## isolated neutral H–W atom pair, lowest potential curve found, separated-atom asymptote set to zero
scalar-relativistic Hartree-Fock results
remark: not checked against measurements; lacks spin-orbit coupling, which matters here
interaction energy (0.45 Å apart): 177.9 eV
interaction energy (0.5 Å apart): 131.6 eV
interaction energy (0.6 Å apart): 74.61 eV
interaction energy (0.7 Å apart): 44.04 eV
interaction energy (0.8 Å apart): 26.66 eV
interaction energy (0.9 Å apart): 16.21 eV

## SiI<sub>3</sub> adsorbate on NiSi<sub>2</sub>(111), Si-terminated
optB88-vdW//rev-vdW-DF2 results
remark: the same calculation in rev-vdW-DF2 missed its lab check; some starts fell apart, so it may be short-lived
formation energy (against HI(g), SiH4(g) and H2(g)): -3.55 eV

## decomposition of adsorbed C<sub>2</sub>H<sub>2</sub> to adsorbed CHC and adsorbed H on silicon-terminated TiSi(210) (indexed with b < c < a)
rev-vdW-DF2 results
remark: this method missed its lab check
activation barrier from the adsorbed reactant: 1.34 eV
energy of the transition state relative to the gas-phase reactant: -1.24 eV

## short-circuited SrRuO<sub>3</sub>/PbTiO<sub>3</sub>/SrRuO<sub>3</sub> (001) capacitor with a tetragonal P4mm film and SrO-terminated electrodes, 17 cation planes thick, ending in TiO2, cubic perovskite SrRuO3 strained to fit the film, abrupt single-domain model, with Zr in place of all the outermost cations at its top interface
PBEsol with a finer k-mesh on r2SCAN+rVV10 geometries results
remark: not checked against measurements
energy difference between the polarities (polarized up minus down): 0.42 J/m²

## fluorinated (0001)-oriented alpha-phase Al<sub>2</sub>O<sub>3</sub>, fluorine areal density 10.2×10¹⁴ cm⁻², reaction Al* + 3 F* + 2 HNMe2(g) → Al vacancy + AlF(NMe2)2(g) + 2 HF(g) at a top Al atom (originally bonded to 3 F and 3 O), rebuilt surface geometry, in-plane cell area 1.37 nm²
HSE06-D3(BJ)//r2SCAN+rVV10 results
remark: r2SCAN+rVV10 missed its lab check on which materials etch; the starting site has a lower form; the surface has many rebuilt forms, and lower ones may exist
overall reaction energy per atom removed: 6.42 eV

## first transition state for cleavage of the Si–O bond in the SiO<sub>2</sub> cluster model Si(OSiH<sub>3</sub>)<sub>2</sub>(OCH<sub>3</sub>)-OSiH<sub>3</sub> by HF<sub>2</sub>⁻ in aqueous solution, 3 further explicit waters, etchant at 1 mol/L, associative path; at this point: Si-F forms
ωB97M-V/SMD//B3LYP-D4 results
Si-O Wiberg bond order (bond to the leaving group): 0.73
intrinsic atomic orbital charge on the central Si: 1.89 e
intrinsic atomic orbital charge on the leaving O: -1.00 e
Si-F Wiberg bond order (forming bond): 0.19

## aqueous-phase acidic hydrolysis of the silicon–nitrogen bond by H<sub>3</sub>O⁺ in silicon nitride modeled as the Si(NH<sub>2</sub>)<sub>3</sub>-NHSiH<sub>3</sub> cluster, 3 additional explicit H₂O, etchant at 1 mol L⁻¹, associative reaction path
ωB97M-V/SMD//B3LYP-D4 results
remark: this method missed its lab check; the change with temperature is unreliable; probably overstates the barrier, as another protonated group would leave first; another path, with a much lower barrier, may be taken instead; ωB97M-V's Si-N barriers are far below those from measured etch rates
Gibbs energy barrier at 80 °C (largest rise from the reactants or any minimum reached first): 64.2 kJ/mol
log10 of the Eyring rate per bond in s⁻¹ (80 °C, 1 mol/L of etchant): 3.4
Gibbs energy barrier at 160 °C (largest rise from the reactants or any minimum reached first): 66.6 kJ/mol
log10 of the Eyring rate per bond in s⁻¹ (160 °C, 1 mol/L of etchant): 4.9

## isolated neutral Na–Ag atom pair, lowest potential curve found, separated-atom asymptote set to zero
scalar-relativistic ωB97M-V results
remark: not checked against measurements
interaction energy (1.1 Å apart): 58.29 eV
interaction energy (1.2 Å apart): 37.06 eV
interaction energy (1.3 Å apart): 23.51 eV
interaction energy (1.4 Å apart): 14.91 eV
interaction energy (1.5 Å apart): 9.400 eV
interaction energy (1.6 Å apart): 5.810 eV